First-principles data

Cu (111), bare, reaction RuO4 → RuO3* + O* at a full inhibitor layer of (dimethylamino)dimethyl(octyl)silane (bound by SiMe2(nOct)(NMe2) → SiC12H28N* + ½ H2; 1.3 per nm²), less one molecule per cell,, A = 1.48 nm², P = 10 Pa / transition-state theory on optB88-vdW//r²SCAN+rVV10 (remark: not checked against measurements; the product can fall back, so it assumes a further step that takes 1 s; with estimated vibrations) / log10 of the net rate per site in s⁻¹, ignoring competing reactions (150 °C) -4.9 / log10 of the net rate per site in s⁻¹, ignoring competing reactions (250 °C) -3.8 / log10 of the net rate per site in s⁻¹, ignoring competing reactions (350 °C) -3.1
hydroxylated α-cristobalite SiO2(101) (single silanols, 4.9 OH/nm²), C atom (in C10H25HfN2O; bonded to 3 H and N; C-N 1.44 Å) of the adsorbed product of the step O-Hf(NEtMe)3* + tBuOH → O-Hf(NEtMe)2(OtBu)* + HNEtMe (earlier: Hf(NEtMe)4 binds at O-H and loses NEtMe as HNEtMe), coverage = 0.61/nm2 / r²SCAN ΔSCF on r²SCAN+rVV10 geometries (remark: not checked against measurements; the product may have lower forms) / core-level C 1s binding-energy shift (relative to C bonded to 3 H and N in gaseous Hf(NEtMe)4) -0.12 eV / initial-state part of the C 1s shift (relative to C bonded to 3 H and N in gaseous Hf(NEtMe)4) 0.26 eV / final-state (screening) part of the C 1s shift (relative to C bonded to 3 H and N in gaseous Hf(NEtMe)4) -0.38 eV
an extra Na atom in amorphous TiSi2O6, charge +1, mean over cells / HSE06 on r²SCAN geometries (remark: not checked against measurements; a learned potential made the glass) / barrier to migrate 10 Å from its lowest site 0.66 eV
host O atom near the interface of a-Al2O3 on a-InGaZn4O7, 2.1 Å into the amorphous Al2O3 from interface 2, total charge +1, reaction: O-H → H on another O, sought towards the channel's middle / HISS + transition-state theory with a kT/h prefactor (remark: one path at one site in one model; the products have a lower arrangement; not checked against measurements) / log10 of the zero-point-corrected reverse rate per second (at 125 °C) 4.3 / log10 of the zero-point-corrected reverse rate per second (at 400 °C) 8.0
amorphous Ga2O3, O atom (bonded to 3 Ga at 1.85 to 2.01 Å) (the lower in coupling of 2 such), defect-free, quenched sample 2 / r²SCAN with semicore states (remark: such values missed their lab check; a learned potential made the glass; the sign means little, as η is near 1) / quadrupole coupling C_Q of ¹⁷O 3.82 MHz
gaseous PPhCl2 / PBE0-D3(BJ) / dipole moment 2.96 D / HOMO energy -7.51 eV / calculated HOMO-LUMO gap 5.81 eV / zero-point energy 249.3 kJ/mol / standard entropy at 298 K 392 J/(mol K) / harmonic wavenumber of the strongest infrared band 515 cm-1
a free-standing (100) film of 6 cation layers cut from monoclinic (P21/c) Hf0.5Zr0.5O2, Hf and Zr in alternate planes, with 2 HF taken up on each face per 27 Å² cell / PBEsol on r²SCAN+rVV10 geometries (remark: not checked against measurements; sensitive to the arrangement of H) / magnitude of the difference between its faces' vacuum levels 0.00 eV
amorphous Ga-Zn oxide (Ga:Zn = 1:5), O atom (bonded to 4 Zn; 3.44 Å from the defect) at interstitial H (charge +1; as a hydroxyl; nearest metals Zn at 2.6 Å, Zn at 2.7 Å, Zn at 2.8 Å, Zn at 3.0 Å and Zn at 3.0 Å) / r²SCAN (remark: such values missed their lab check; a learned potential made the glass; includes a lasting rearrangement of the glass) / quadrupole coupling C_Q of ¹⁷O -1.78 MHz / field-gradient asymmetry η 0.81
unsupported (010) nanosheet comprising 6 cationic layers of antipolar Pbca-ZrO2, both surfaces with 2 × (2 F in place of one O) per 51 Å² cell each, indexed to a 10.1 Å × 5.3 Å × 5.1 Å cell / one-shot HSE06 on r²SCAN+rVV10 orbitals and geometries (remark: not checked against measurements; the k-mesh can miss a band edge) / electron affinity (from the bulk band edge, mean of both faces) 3.50 eV
gas-phase reaction Mo(CO)5(CNMe) → Mo(CO)4(CNMe) + CO, CNMe: methyl isocyanide / a collision-limit estimate on ωB97M(2)//PBE0-D3(BJ) (remark: not checked against measurements) / log10 of an upper bound on the high-pressure rate constant in s⁻¹ (200 °C) 1.0 / log10 of an upper bound on the high-pressure rate constant in s⁻¹ (300 °C) 4.2 / log10 of an upper bound on the high-pressure rate constant in s⁻¹ (400 °C) 6.4
the asymmetric 78.6° tilt grain boundary about [110], (0 0 1)/(-7 7 2) in CsCl-type NiAl / r²SCAN (remark: not checked against measurements) / grain boundary energy 1.17 J/m²
gallium phosphide, C_Ga center / DD-RSH-CAM / distance from the C atom to its nearest neighbour, P (charge -2) 1.81 Å / displacement of the C atom from the lattice site (charge -2) 0.88 Å
ionization equilibrium [GeCl4(OH)(H2O)]⁻ ⇌ H⁺ + [GeCl4(OH)2]²⁻ in water / r²SCAN-D4/SMD//B3LYP-D4 with no outer waters and a literature proton hydration energy (remark: the same calculation in ωB97M-V/SMD missed its lab check; the method's mean absolute error on like measurements is 4.0 log units) / pKa at 25 °C 4.2
the aqueous half-reaction [Mn(H2O)6]³⁺ + e⁻ ⇌ [Mn(H2O)6]²⁺ / r²SCAN-D4/SMD//B3LYP-D4 with no outer waters and a literature proton hydration energy (remark: the same calculation in ωB97M-V/SMD missed its lab check; the method's mean absolute error on like measurements is 0.26 V) / standard reduction potential vs SHE 1.93 V
gas-phase reaction Hf(NMe2)3(OiPr) → Hf(NMe2)3 + OiPr / CCSD(T)//PBE0-D3(BJ) (remark: not checked against measurements) / bond dissociation enthalpy at 298 K 525.1 kJ/mol
Re(0001) with its terrace covered by 3.8 Br per nm², etch step *ReBr2 + *Br → ReBr3(g) (the Re is an adatom, and takes Br from the terrace), surface area of 1.05 nm² per cell / RPBE//r²SCAN+rVV10 (remark: not checked against measurements; other bonds change too; the open-shell product is less sure) / reaction energy (to the separated products) 4.26 eV / desorption energy of the gaseous product 3.36 eV / desorption energy of the gaseous product (from its lowest adsorbed form found) 3.84 eV
OH/H-terminated GaN(10-10) (one OH on each top-layer Ga, one H on each top-layer N), surface Ga atom (bonded to O and 3 N; 1.7 Å below the surface's top heavy atom; one of 6 alike) / r²SCAN ΔSCF on r²SCAN+rVV10 geometries (remark: its lab check passed, but had no case like this; its calibration, in a metal, may not carry over) / core-level Ga 2p3/2 binding energy (from the vacuum level, calibrated to one measured line) 1122.24 eV
P42/nmc-phase HfO2 whose cation sites are 6.25% Al and whose O sites are 1.56% vacant, the vacancies compensating the dopant, coherent with the (001) plane of the polar phase at +1% biaxial strain, in its own most stable orientation, one SQS supercell (Hf30Al2O63) / r²SCAN (remark: the same calculation in r2SCAN+rVV10 missed its lab check; the tetragonal cell is distorted, and is tetragonal only on average) / mean static permittivity (at fixed strain) 29.7 / static permittivity normal to the film (at fixed strain, with its fourfold axis in the film's plane) 35.1 / lowest principal static permittivity (at fixed strain) 19.9 / middle principal static permittivity (at fixed strain) 33.3 / highest principal static permittivity (at fixed strain) 35.8
near-interfacial V_O defect with one F atom added, a-SiO2 on a-InGaZnO4, model #2, at a depth of 0.5 Å in amorphous InGaZnO4 from interface 2 / r²SCAN (remark: one site in one model; the defect moves or rebonds away from this site; a lower structure may be missing; not checked against measurements) / passivation reaction energy (negative if exothermic) exchanging atoms with F2 molecules (Fermi level at mid-gap of amorphous InGaZnO4) -3.25 eV / passivation reaction energy (negative if exothermic) from HF, releasing 1/2 H2 (Fermi level at mid-gap of amorphous InGaZnO4) -0.43 eV
4H-silicon carbide, Mo_i center / r²SCAN (remark: the spin is unsure; a lower state may be missing) / unpaired electrons (charge +4) 0.0 / unpaired electrons (charge +1) 1 / unpaired electrons (charge 0) 0.0 / local moment on the Mo atom (charge +1, in its PAW sphere) 0.62 μB
a-C:H with 36 at.% H (modeled as C96H54), one N2 molecule, lowest-energy solute site in one amorphous cell, centred 2.33 Å from the nearest atom of the solute-free host, minimum solute–host separation r(N–H) = 2.41 Å / PBE0-D3(BJ) on r²SCAN+rVV10 geometries (remark: not checked against measurements; the glass is a bond-switching model; for the intact gas, which may also react with the glass) / solution energy (from the free gas, negative if bound) -0.06 eV
an isolated pair of neutral P and Re atoms, lowest electronic state found, relative to the separate atoms / scalar-relativistic r²SCAN (remark: not checked against measurements; lacks spin-orbit coupling, which matters here) / interaction energy (0.9 Å apart) 193.8 eV / interaction energy (1 Å apart) 120.3 eV / interaction energy (1.1 Å apart) 75.48 eV / interaction energy (1.2 Å apart) 47.79 eV / interaction energy (1.3 Å apart) 29.56 eV / interaction energy (1.4 Å apart) 17.05 eV
fluorine incorporated in place of oxygen in a low-density amorphous InGaZnO4 network (mass density 5.53 g/cm³), oxygen position formerly bound to gallium (1.85 Å) and zinc (1.87, 1.97 Å), electron chemical potential at the CBM, atomic references ½F2 and ½O2 / HSE06 (remark: a learned potential made the glass; not checked against measurements; one site in one model; includes a lasting rearrangement of the glass) / formation energy (charge -1) 0.37 eV
(0001) face of ruthenium with 0.25 monolayer of atomic oxygen in a (2×2) superstructure on threefold hcp sites, reaction SiH3(NiPr2) → SiH3* + NiPr2* (dissociative adsorption), A = 1.01 nm² per surface cell / r²SCAN+rVV10 (remark: not checked against measurements) / adsorption energy before reaction (negative if bound) -1.58 eV
single H trapped at an O vacancy in amorphous In–Zn–O with an In:Zn cation ratio of 1:2, mean over 3 sites with 4 Zn around the site, Fermi level at the conduction band minimum, against ½O2 and ½H2 / HSE06 (remark: a learned potential made the glass; not checked against measurements; some of its traps are shallow in r2SCAN, and may ionise in a larger cell) / formation energy (charge -1) 4.94 eV
amorphous oxide of In and Ga in the atomic ratio 2:1, In atom (neighbours O at 2.06, 2.10, 2.12 and 2.15 Å; H at 1.88 Å; nearest metal Ga at 3.18 Å; 1.88 Å from the defect) at interstitial H (charge -1; as H on metal; nearest metals In at 1.9 Å, In at 1.9 Å, In at 2.8 Å, In at 3.0 Å and In at 3.3 Å) / r²SCAN (remark: such values missed their lab check, which had only other elements; a learned potential made the glass; usually not the lowest form at this charge; includes a lasting rearrangement of the glass) / quadrupole coupling C_Q of ¹¹⁵In 191 MHz / field-gradient asymmetry η 0.61
an isolated pair of neutral Ca and As atoms, lowest electronic state found, relative to the separate atoms / scalar-relativistic MP2 (remark: not checked against measurements) / interaction energy (0.2 Å apart) 12014.8 eV / interaction energy (0.25 Å apart) 7322.8 eV / interaction energy (0.3 Å apart) 4751.0 eV / interaction energy (0.35 Å apart) 3262.8 eV / interaction energy (0.4 Å apart) 2345.9 eV / interaction energy (0.45 Å apart) 1695.1 eV
gaseous GeMe2(NMe2)2 / PBE0-D3(BJ) / Ge-C distance (centre to ligand) 1.948 Å / Ge-N distance (centre to ligand) 1.839 Å / intrinsic atomic orbital charge on the central Ge 1.19 e / Bader charge on the central Ge 1.90 e
[TiCl(OH)(H2O)4]²⁺(aq) ⇌ [TiOCl(H2O)4]⁺(aq) + H⁺(aq) / ωB97M-V/SMD//B3LYP-D4 with 12 explicit outer waters plus a DLPNO-CCSD(T) correction found without them (remark: the same calculation in ωB97M-V/SMD missed its lab check; the method's mean absolute error on like measurements is 1.9 log units) / pKa at 25 °C -8.1
HfBr4 on unpassivated, bare W(110), molecularly adsorbed at 0.88 per nm² / vdW-DF2 (remark: at best metastable, as a reacted form is lower in r2SCAN+rVV10) / shortest bond from adsorbate Hf to surface W 2.67 Å
gaseous Hf(MeCp)(OH)3 / PBE0-D3(BJ) / dipole moment 1.26 D / HOMO energy -6.86 eV / calculated HOMO-LUMO gap 6.54 eV / zero-point energy 392.3 kJ/mol / standard entropy at 298 K 486 J/(mol K) / harmonic wavenumber of the strongest infrared band 366 cm-1
hydroxylated α-Al2O3(0001), with 15.3 bridging OH per nm², O atom (in a molecule with no bond to the surface; bonded to C; accepting 2 H bonds from O) of intact adsorbed acetylacetone (enol), coverage 0.73 per nm² / r²SCAN ΔSCF on r²SCAN+rVV10 geometries (remark: not checked against measurements; less sure, as electrons probably drifted into a level that the hole pulls down) / core-level O 1s binding-energy shift (relative to O bonded to C in gaseous Hacac) -0.78 eV / final-state (screening) part of the O 1s shift (relative to O bonded to C in gaseous Hacac) -0.93 eV